Formula & Space group & Theory & Remark & net magnetic moment μ [μ_B/atom] \\
\hline
Cu$_2$AgP$_2$ & I4/mmm & r2SCAN+rVV10 & - & 0.00 \\
YMo$_{16}$O$_{44}$ & P1 & r2SCAN+U & - & 0.02 \\
LiCu$_2$BP$_2$O$_8$(OH)$_2$ & C2/c & r2SCAN & - & 0.11 \\
Mn$_2$Ga$_6$P & P3m1 & r2SCAN & the magnetic order is undecided & 0.39 \\
Cs$_8$AuTl$_6$In$_5$ & R$\bar{3}$ & r2SCAN+rVV10 & - & 0.00 \\
Ca$_5$GeP$_2$ & P2$_1$/c & r2SCAN & - & 0.00 \\
Co$_3$Pd$_5$ & P4/mmm & r2SCAN & - & 0.95 \\
LaTm4OsTe4 & I4/mmm & r2SCAN+rVV10 & 4f moments left out & 0.00 \\
Y$_4$PdPt & Pmc2$_1$ & r2SCAN & - & 0.00 \\
TaMoO4 & P2/c & r2SCAN & - & 0.17 \\
Au$_2$Ga$_2$SiO$_4$ & P1 & r2SCAN & - & 0.00 \\
Sc$_5$MgSi & C2/c & r2SCAN & the magnetic order is undecided & 0.00 \\